Simulation summary

Mg-Zr compound Mg₄Zr₅ in I4/mmm
functional: DFT-r2SCAN
elastic stiffness constant C11: 142 GPa
elastic stiffness constant C12: 10.6 GPa
elastic stiffness constant C13: 48.2 GPa
elastic stiffness constant C33: 92.9 GPa
elastic stiffness constant C44: 51.0 GPa
elastic stiffness constant C66: 13.4 GPa

Ti-Ta-Pt compound Ti₂TaPt₉ in P4/mmm
functional: DFT-r2SCAN
net magnetization: 0.0 μ_B/atom

Mg₄MnNb₃N₈ (magnesium manganese niobium nitride) in R3̄m
functional: DFT-r2SCAN
position of the reflectivity dip: 540 nm
reflectance at the dip: 19 %

Zr-V-Ir compound ZrVIr in Amm2
functional: DFT-r2SCAN
enthalpy of formation: -0.7 eV per atom

CaOBr2 in Cm
functional: DFT-r2SCAN
effective hole mass parallel to b: 0.92 m_e
effective mass of holes at an angle of 2° to [101]: 1.4 m_e
effective mass of holes at an angle of 10° to [101̄]: 7.1 m_e

CoTaTe₂ (cobalt tantalum telluride) in P2₁/c
functional: DFT-r2SCAN
remark: With all its spins parallel, the crystal lies 21 meV per spin above this order in r2SCAN+rVV10, which is far less than in the model. So its spins don't follow the model, and none of these values can be relied on
average cobalt spin moment with its induced spin polarisation included: 0.63 Bohr magnetons

K₂LiInAs₂ (potassium lithium indium arsenide) in Cmce
functional: DFT-HSE06
calculated bandgap: 1.4 eV

C₁₈H₁₄O in P1̄
functional: r2SCAN+rVV10
mean atomic volume: 9 Å³ per atom

CsPd(SO4)2 in C2/m
functional: DFT-r2SCAN
distance to the convex hull: 0.0 meV/atom
cohesive energy E_c: 4.17 eV per atom
density ρ: 3.77 g/cm³

Cs₆K₃AlSb₄ (cesium potassium aluminum antimonide) in P6₃/mmc
functional: r2SCAN+rVV10
bulk/shear modulus ratio: 1.77
P-wave velocity V_P: 2.64 km/s
sound velocity v_T (shear mode): 1.50 km/s
v_m: 1.67 km/s
Debye temp.: 142 K
lower limit of lattice thermal conductivity: 0.26 W/m-K

Ag₂Zn₂F₇ (silver zinc fluoride) in P1̄
functional: r2SCAN shifted to the HSE06 gap
refractive index extrapolated to infinite wavelength: 2.21
ε_∞: 4.88
n at 589 nm: 1.47
birefringence in the long-wavelength limit: 1.369
optical birefringence at 589 nm: 0.610
E_onset (direct absorption, α = 1/μm): 0.90 eV

SrCuAlS₃ (strontium copper aluminum sulfide) in P2₁/m
functional: DFT-r2SCAN
Sr-site V_zz: -3.05 ×10²¹ V/m²
asymmetry parameter of the electric field gradient at Sr: 0.51
size of the Sr NMR quadrupolar coupling C_Q: 22.5 MHz
max. NQR freq. (Sr): 3.67 MHz
Cu-site V_zz: -1.19 ×10²¹ V/m²
asymmetry parameter of the electric field gradient at Cu: 0.84

LaNi5H7 in P63mc
functional: DFT-r2SCAN
mean atomic volume: 8 Å³ per atom

N₄PTbZn₂ in I4̄2m
functional: DFT-HSE06
remark: 4f levels left out
calculated bandgap: 3.8 eV

Co-Ni-Ga compound CoNiGa₂ in Fm3̄m
functional: DFT-r2SCAN
incompressibility: 172 GPa

Y-Sc-Mg compound YScMg₂ in Fm3̄m
functional: DFT-r2SCAN
plasma frequency ω_p: 3.44 eV
square root of the mean-square Fermi velocity: 3.64 ×10⁵ m/s
ρλ: 16.6 ×10⁻¹⁶ Ω m²
transport spin polarization: -6 %

GeS₃Sc₈Se₄ in R3̄m
functional: DFT-r2SCAN
mean atomic volume: 19 Å³ per atom

Sr₅W₃O₁₄ (strontium tungsten oxide) in Cc
functional: DFT-HSE06
calculated direct band gap: 4.07 eV
calculated band gap with SOC: 3.80 eV
calculated lowest direct bandgap including spin-orbit interaction: 4.03 eV

B₆O₁₈SnSr₇ in R3̄
functional: DFT-r2SCAN
energy spacing of the two uppermost valence bands: 0.00 eV

Mn-Ni compound MnNi₂ in Cmcm
functional: DFT-r2SCAN
partial DOS of Mn 3d states at E_F per eV and Mn atom: 0.30
partial DOS of Ni 3d states at E_F per eV and Ni atom: 0.52

La-Y-Cu compound La₂YCu₆ in P6/mmm
functional: DFT-r2SCAN
Cu-site V_zz: 5.84 ×10²¹ V/m²
asymmetry parameter of the electric field gradient at Cu: 0.32
size of the Cu NMR quadrupolar coupling C_Q: 31.1 MHz
max. NQR freq. (Cu): 15.8 MHz

Sr₂FeAlO₆ (strontium iron aluminum oxide) in P4/mmm
functional: r2SCAN+U
plasma frequency ω_p: 2.92 eV
square root of the mean-square Fermi velocity: 3.66 ×10⁵ m/s
ρλ: 24.7 ×10⁻¹⁶ Ω m²
ħω_p,min: 1.81 eV
largest principal value of ω_p: 3.35 eV
resistivity scaling figure of merit ρλ for the best axis: 20.7 ×10⁻¹⁶ Ω m²

Pd-Ag compound PdAg₂ in I4/mmm
functional: DFT-r2SCAN
reflectivity for light of wavelength 450 nm: 52 %
reflectivity for light of wavelength 550 nm: 59 %
reflectivity for light of wavelength 633 nm: 59 %
reflectivity for light of wavelength 650 nm: 60 %

Ruddlesden-Popper NaO₄TiY in Pbcm
functional: DFT-r2SCAN
incompressibility: 118 GPa